gaseous Hthd, name: 2,2,6,6-tetramethyl-3,5-heptanedione (enol) by binary-encounter-Bethe (BEB) theory on G0W0 levels//ωB97X-D3(BJ) (remark: not checked against measurements) => Maxwellian electron-impact ionization rate coefficient at Te = 2 eV 5.9e-16 m³/s, Maxwellian electron-impact ionization rate coefficient at Te = 3 eV 5.2e-15 m³/s, Maxwellian electron-impact ionization rate coefficient at Te = 5 eV 3.7e-14 m³/s, Maxwellian electron-impact ionization rate coefficient at Te = 10 eV 2.1e-13 m³/s
gaseous Cr(CO)4(NMe3), name: tetracarbonyl(trimethylamine)chromium by binary-encounter-Bethe (BEB) theory on Hartree-Fock orbitals with an ωB97M-V threshold (remark: not checked against measurements; its ionization threshold is unsure) => Maxwellian electron-impact ionization rate coefficient at Te = 2 eV 7.6e-16 m³/s, Maxwellian electron-impact ionization rate coefficient at Te = 3 eV 4.4e-15 m³/s, Maxwellian electron-impact ionization rate coefficient at Te = 5 eV 2.5e-14 m³/s, Maxwellian electron-impact ionization rate coefficient at Te = 10 eV 1.4e-13 m³/s
gaseous AlCl3(SMe2), name: trichloro(dimethyl sulfide)aluminium by binary-encounter-Bethe (BEB) theory on G0W0 levels//ωB97X-D3(BJ) (remark: not checked against measurements) => Maxwellian electron-impact ionization rate coefficient at Te = 2 eV 4.2e-16 m³/s, Maxwellian electron-impact ionization rate coefficient at Te = 3 eV 4.1e-15 m³/s, Maxwellian electron-impact ionization rate coefficient at Te = 5 eV 3e-14 m³/s, Maxwellian electron-impact ionization rate coefficient at Te = 10 eV 1.6e-13 m³/s
gaseous W(C6H6)(CO)2, name: (benzene)dicarbonyltungsten by binary-encounter-Bethe (BEB) theory on G0W0 levels//ωB97X-D3(BJ) (remark: not checked against measurements) => Maxwellian electron-impact ionization rate coefficient at Te = 2 eV 2.5e-15 m³/s, Maxwellian electron-impact ionization rate coefficient at Te = 3 eV 1.2e-14 m³/s, Maxwellian electron-impact ionization rate coefficient at Te = 5 eV 5.4e-14 m³/s, Maxwellian electron-impact ionization rate coefficient at Te = 10 eV 2.2e-13 m³/s
gaseous W(tBu)Cl5, name: (tert-butyl)pentachlorotungsten by binary-encounter-Bethe (BEB) theory on G0W0 levels//ωB97X-D3(BJ) (remark: not checked against measurements) => Maxwellian electron-impact ionization rate coefficient at Te = 2 eV 7.6e-16 m³/s, Maxwellian electron-impact ionization rate coefficient at Te = 3 eV 6.8e-15 m³/s, Maxwellian electron-impact ionization rate coefficient at Te = 5 eV 4.7e-14 m³/s, Maxwellian electron-impact ionization rate coefficient at Te = 10 eV 2.5e-13 m³/s
gaseous W(CO)4(thf), name: tetracarbonyl(tetrahydrofuran)tungsten by binary-encounter-Bethe (BEB) theory on G0W0 levels//ωB97X-D3(BJ) (remark: not checked against measurements) => Maxwellian electron-impact ionization rate coefficient at Te = 2 eV 2e-15 m³/s, Maxwellian electron-impact ionization rate coefficient at Te = 3 eV 1e-14 m³/s, Maxwellian electron-impact ionization rate coefficient at Te = 5 eV 4.9e-14 m³/s, Maxwellian electron-impact ionization rate coefficient at Te = 10 eV 2.2e-13 m³/s
gaseous NbCl4(OSiMe3), name: tetrachloro(trimethylsiloxo)niobium by binary-encounter-Bethe (BEB) theory on G0W0 levels//ωB97X-D3(BJ) (remark: not checked against measurements) => Maxwellian electron-impact ionization rate coefficient at Te = 2 eV 5.9e-16 m³/s, Maxwellian electron-impact ionization rate coefficient at Te = 3 eV 5.7e-15 m³/s, Maxwellian electron-impact ionization rate coefficient at Te = 5 eV 4.1e-14 m³/s, Maxwellian electron-impact ionization rate coefficient at Te = 10 eV 2.2e-13 m³/s
gaseous SbCl2(SH), name: dichloro(sulfanyl)antimony by binary-encounter-Bethe (BEB) theory on G0W0 levels//ωB97X-D3(BJ) (remark: not checked against measurements) => Maxwellian electron-impact ionization rate coefficient at Te = 2 eV 4.3e-16 m³/s, Maxwellian electron-impact ionization rate coefficient at Te = 3 eV 3.7e-15 m³/s, Maxwellian electron-impact ionization rate coefficient at Te = 5 eV 2.4e-14 m³/s, Maxwellian electron-impact ionization rate coefficient at Te = 10 eV 1.2e-13 m³/s
gaseous PtMe2, name: dimethylplatinum by binary-encounter-Bethe (BEB) theory on G0W0 levels//ωB97X-D3(BJ) (remark: not checked against measurements) => Maxwellian electron-impact ionization rate coefficient at Te = 2 eV 8.3e-16 m³/s, Maxwellian electron-impact ionization rate coefficient at Te = 3 eV 5.3e-15 m³/s, Maxwellian electron-impact ionization rate coefficient at Te = 5 eV 2.8e-14 m³/s, Maxwellian electron-impact ionization rate coefficient at Te = 10 eV 1.2e-13 m³/s
gaseous Ag(CO), name: carbonylsilver by binary-encounter-Bethe (BEB) theory on G0W0 levels//ωB97X-D3(BJ) (remark: not checked against measurements) => Maxwellian electron-impact ionization rate coefficient at Te = 2 eV 8.6e-16 m³/s, Maxwellian electron-impact ionization rate coefficient at Te = 3 eV 4.1e-15 m³/s, Maxwellian electron-impact ionization rate coefficient at Te = 5 eV 1.8e-14 m³/s, Maxwellian electron-impact ionization rate coefficient at Te = 10 eV 7.3e-14 m³/s
gaseous Zr(OMe)3, name: trimethoxozirconium by binary-encounter-Bethe (BEB) theory on G0W0 levels//ωB97X-D3(BJ) (remark: not checked against measurements) => Maxwellian electron-impact ionization rate coefficient at Te = 2 eV 1.4e-15 m³/s, Maxwellian electron-impact ionization rate coefficient at Te = 3 eV 6.9e-15 m³/s, Maxwellian electron-impact ionization rate coefficient at Te = 5 eV 3.3e-14 m³/s, Maxwellian electron-impact ionization rate coefficient at Te = 10 eV 1.5e-13 m³/s
gaseous MgCpCl, name: chloro(cyclopentadienyl)magnesium by binary-encounter-Bethe (BEB) theory on G0W0 levels//ωB97X-D3(BJ) (remark: not checked against measurements) => Maxwellian electron-impact ionization rate coefficient at Te = 2 eV 5.9e-16 m³/s, Maxwellian electron-impact ionization rate coefficient at Te = 3 eV 4.5e-15 m³/s, Maxwellian electron-impact ionization rate coefficient at Te = 5 eV 2.7e-14 m³/s, Maxwellian electron-impact ionization rate coefficient at Te = 10 eV 1.3e-13 m³/s
gaseous InCl2(NEt2), name: dichloro(diethylamido)indium by binary-encounter-Bethe (BEB) theory on G0W0 levels//ωB97X-D3(BJ) (remark: not checked against measurements) => Maxwellian electron-impact ionization rate coefficient at Te = 2 eV 5.7e-16 m³/s, Maxwellian electron-impact ionization rate coefficient at Te = 3 eV 4.8e-15 m³/s, Maxwellian electron-impact ionization rate coefficient at Te = 5 eV 3.2e-14 m³/s, Maxwellian electron-impact ionization rate coefficient at Te = 10 eV 1.7e-13 m³/s
gaseous GeHMe, name: hydrido(methyl)germanium by binary-encounter-Bethe (BEB) theory on G0W0 levels//ωB97X-D3(BJ) (remark: not checked against measurements) => Maxwellian electron-impact ionization rate coefficient at Te = 2 eV 4.5e-16 m³/s, Maxwellian electron-impact ionization rate coefficient at Te = 3 eV 2.9e-15 m³/s, Maxwellian electron-impact ionization rate coefficient at Te = 5 eV 1.6e-14 m³/s, Maxwellian electron-impact ionization rate coefficient at Te = 10 eV 6.8e-14 m³/s
gaseous SiMe(SH), name: methyl(sulfanyl)silicon by binary-encounter-Bethe (BEB) theory on G0W0 levels//ωB97X-D3(BJ) (remark: not checked against measurements) => Maxwellian electron-impact ionization rate coefficient at Te = 2 eV 5.6e-16 m³/s, Maxwellian electron-impact ionization rate coefficient at Te = 3 eV 3.8e-15 m³/s, Maxwellian electron-impact ionization rate coefficient at Te = 5 eV 2.1e-14 m³/s, Maxwellian electron-impact ionization rate coefficient at Te = 10 eV 9.6e-14 m³/s
gaseous SiPh(OMe)3, name: trimethoxy(phenyl)silane by binary-encounter-Bethe (BEB) theory on G0W0 levels//ωB97X-D3(BJ) (remark: not checked against measurements) => Maxwellian electron-impact ionization rate coefficient at Te = 2 eV 7.5e-16 m³/s, Maxwellian electron-impact ionization rate coefficient at Te = 3 eV 6e-15 m³/s, Maxwellian electron-impact ionization rate coefficient at Te = 5 eV 3.9e-14 m³/s, Maxwellian electron-impact ionization rate coefficient at Te = 10 eV 2.1e-13 m³/s
gaseous IrCp(NMe3), name: (cyclopentadienyl)(trimethylamine)iridium by binary-encounter-Bethe (BEB) theory on Hartree-Fock orbitals with an ωB97M-V threshold (remark: not checked against measurements) => Maxwellian electron-impact ionization rate coefficient at Te = 2 eV 2.9e-15 m³/s
gaseous SnBrI3, name: bromotriiodotin by binary-encounter-Bethe (BEB) theory on G0W0 levels//ωB97X-D3(BJ) (remark: not checked against measurements) => Maxwellian electron-impact ionization rate coefficient at Te = 2 eV 1.1e-15 m³/s, Maxwellian electron-impact ionization rate coefficient at Te = 3 eV 8.5e-15 m³/s, Maxwellian electron-impact ionization rate coefficient at Te = 5 eV 4.9e-14 m³/s, Maxwellian electron-impact ionization rate coefficient at Te = 10 eV 2.2e-13 m³/s
gaseous Si(CH2SiMe3)F3, name: trifluoro(trimethylsilylmethyl)silane by binary-encounter-Bethe (BEB) theory on G0W0 levels//ωB97X-D3(BJ) (remark: not checked against measurements) => Maxwellian electron-impact ionization rate coefficient at Te = 2 eV 2.3e-16 m³/s, Maxwellian electron-impact ionization rate coefficient at Te = 3 eV 2.5e-15 m³/s, Maxwellian electron-impact ionization rate coefficient at Te = 5 eV 2e-14 m³/s, Maxwellian electron-impact ionization rate coefficient at Te = 10 eV 1.2e-13 m³/s
gaseous HfCl3(NC4H8), name: trichloro(pyrrolidino)hafnium by binary-encounter-Bethe (BEB) theory on G0W0 levels//ωB97X-D3(BJ) (remark: not checked against measurements) => Maxwellian electron-impact ionization rate coefficient at Te = 2 eV 5.3e-16 m³/s, Maxwellian electron-impact ionization rate coefficient at Te = 3 eV 5e-15 m³/s, Maxwellian electron-impact ionization rate coefficient at Te = 5 eV 3.5e-14 m³/s, Maxwellian electron-impact ionization rate coefficient at Te = 10 eV 1.9e-13 m³/s